Simulation summary

Q: What does vdW-DF3-opt2 give for BaSrF4 in R-3m?
A: The magnetic moment is 0.00 μB/atom.

Task: estimate the r2SCAN result for MgMo2O7 in R-3m.
Answer: magnetic moment 0.00 μB/atom

Q: What does r2SCAN give for Cs2Co2O5 in P-3c1?
A: The magnetic moment is 0.00 μB/atom.

Task: estimate the r2SCAN result for Th7B2C3 in Pm.
Answer: magnetic moment 0.00 μB/atom

Task: estimate the r2SCAN result for Ag3Sb in P4/nmm.
Answer: magnetic moment 0.00 μB/atom

Task: estimate the r2SCAN result for ScIn2 in Cmmm.
Answer: magnetic moment 0.00 μB/atom

Task: estimate the r²SCAN+D4 result for As2O3 in P212121.
Answer: magnetic moment 0.00 μB/atom

Task: estimate the r²SCAN+U result for AgNiF3 in Pnma.
Answer: magnetic moment 0.00 μB/atom

Q: What does r²SCAN+rVV10 give for Co2Br3Cl in P3m1?
A: The magnetic moment is 0.00 μB/atom.

Task: estimate the r2SCAN result for Ce2Cr2Mn6Al9 in R-3m.
Answer: magnetic moment 0.95 μB/atom

Q: What does r²SCAN+U give for BaNiCo3O8 in R-3m?
A: The magnetic moment is 0.08 μB/atom.

Task: estimate the r2SCAN result for Li2BaMn2As3 in Cmc21.
Answer: magnetic moment 1.12 μB/atom